DFT results

| crystal | symmetry | functional | result |
|---|---|---|---|
| BaCa$_{3}$Mg$_{2}$ | P4/mmm | r2SCAN | elastic stiffness C11 28.6 GPa; elastic stiffness C12 12.1 GPa; elastic stiffness C13 13.6 GPa; elastic stiffness C33 30.7 GPa; elastic stiffness C44 15.2 GPa; elastic stiffness C66 16.2 GPa |
| Fe10OF19 | Amm2 | r2SCAN+U | electric field gradient V$_{zz}$ at O -4.78 ×10²¹ V/m²; O quadrupolar asymmetry parameter η$_{Q}$ 0.39; absolute value of the nuclear quadrupole coupling constant of oxygen 2.96 MHz; highest zero-field quadrupole resonance frequency of the O nuclei 0.863 MHz |
| Sc$_{5}$Zn$_{2}$Sb | I4/mcm | r2SCAN | shortest Sc–Zn distance 2.80 angstrom; shortest Sc–Sb distance 3.01 angstrom |
| barium arsenide | P$\bar{3}$m1 | r2SCAN+rVV10 shifted to the HSE06 gap | refractive index at 589 nm (E ⊥ c) 3.28; refractive index along the c axis at 589 nm 2.98 |
| skutterudite LaFe$_{4}$As$_{12}$ | - | r2SCAN | modulus of rigidity 96.9 GPa; Young's modulus 230 GPa; Poisson's coefficient ν 0.19; ρ$_{calc}$ 7.31 g/cm³; bulk modulus under hydrostatic loading 121 GPa; A^U 0.10 |
| Cs8I3Br5 | R-3m | r2SCAN+rVV10 shifted to the HSE06 gap | refractive index at 589 nm (E ⊥ c) 1.68; refractive index along the c axis at 589 nm 1.69 |
| ZnCr2(SeO3)4 | Pc | r2SCAN+U | net magnetic moment μ 0.32 μB/atom |
| Co$_{3}$Ir$_{2}$ | C2/m | r2SCAN | imaginary part of the interband dielectric function at 3 eV 20; imaginary part of the interband dielectric function at 5 eV 7.0 |
| Ag$_{2}$MnSiSe$_{4}$ | Pmn2$_{1}$ | r2SCAN+rVV10 shifted to the HSE06 gap | a-axis refractive index at 589 nm 2.82; refractive index at 589 nm for light polarized along b 2.81; refractive index along the c axis at 589 nm 2.88 |
| K$_{2}$BaNp$_{2}$S$_{7}$ | I4/mmm | r2SCAN+rVV10 shifted to the HSE06 gap | zero-frequency electronic refractive index 2.76; clamped-ion dielectric permittivity ε(∞) 7.62; real part of the complex refractive index at 589 nm 2.57; long-wavelength birefringence 0.083; double refraction for 589 nm light 0.764; E$_{onset}$ (direct absorption, α = 1/μm) 1.17 eV |
| UHf$_{3}$Se$_{8}$ | C2/m | r2SCAN+rVV10 | N(E$_{F}$) including spin-orbit coupling 0.30 per eV per atom |
| ZrNb | Pmmn | r2SCAN | compression modulus 117 GPa |
| NbPtTe$_{5}$ | Cmcm | r2SCAN+rVV10 | unscreened Drude plasma energy 3.03 eV; minimum unscreened plasma energy over polarizations 0.94 eV; lowest bulk plasmon energy 18.08 eV; solar absorptivity of the opaque material 52 %; visible light transmission (VLT) through a 10 nm film 32 %; energy width ΔE of the hyperbolic window 0.41 eV |
| SrTe$_{2}$O$_{6}$ | P312 | r2SCAN | valence-band separation E$_{v1}$ − E$_{v2}$ 1.82 eV |
| Bi$_{3}$OsO$_{7}$ | P2$_{1}$ | r2SCAN | electron effective mass along a direction 13° from [001] 0.87 m0; electron effective mass along [010] 0.89 m0; effective electron mass at 13° to the a* axis 2.1 m0 |
| PrCuSn$_{2}$ | Cmcm | r2SCAN | 450 nm reflectance 54 %; 550 nm reflectance 57 %; 633 nm reflectance 60 %; 650 nm reflectance 60 % |
| Fe$_{5}$Ni$_{3}$ | Cmmm | r2SCAN | elastic stiffness C44 62.3 GPa; elastic stiffness C55 128 GPa; elastic stiffness C66 138 GPa |
| Sr$_{3}$CaPt$_{2}$ | C2/m | r2SCAN | modulus of rigidity 14.4 GPa; Young's modulus 36.9 GPa; Poisson's coefficient ν 0.28; ρ$_{calc}$ 5.54 g/cm³; bulk modulus under hydrostatic loading 27.8 GPa; A^U 0.66 |
| Na$_{2}$Sc$_{2}$NpSe$_{6}$ | C2/m | r2SCAN+rVV10 | formation energy from the elements -1.76 eV/atom |
| Hg$_{2}$SnCl$_{2}$ | R$\bar{3}$m | r2SCAN+rVV10 | valence-band separation E$_{v1}$ − E$_{v2}$ 1.40 eV |
| K3La2YO6 | C2/m | HSE06 | theoretical E$_{g}$^dir 5.31 eV; theoretical SOC-corrected band gap 5.23 eV |
| C$_{12}$H$_{9}$F$_{6}$N$_{4}$P | P2$_{1}$ | HSE06 | theoretical energy band gap 4.80 eV |
| La$_{3}$Pt$_{3}$Bi$_{4}$ | I$\bar{4}$3d | r2SCAN+rVV10 | ⟨V$_{Bader}$⟩(La) 22.1 Å3; ⟨V$_{Bader}$⟩(Pt) 25.6 Å3; ⟨V$_{Bader}$⟩(Bi) 30.0 Å3 |
| Sr$_{3}$PtIn$_{3}$ | C2/m | r2SCAN | ⟨V$_{Bader}$⟩(Sr) 22.2 Å3; ⟨V$_{Bader}$⟩(Pt) 33.2 Å3; ⟨V$_{Bader}$⟩(In) 39.1 Å3 |